Crystal, System, Method, Remark, "dTS(Ru-O), breaking bond [Å]", net Bader charge of the adsorbate at the transition state [e], E_ZPE(TS) − E_ZPE(IS) [eV]
the reaction RuOF4* → RuF4* + O* on Ru(0001) precovered with 4.9 C2H5 per nm², 1.02 nm² cell, rev-vdW-DF2, the layer has a lower arrangement that the search missed; the saddle has no imaginary mode on a rigid slab; the search may have missed a lower arrangement of the layer, 2.75, -2.07, -0.01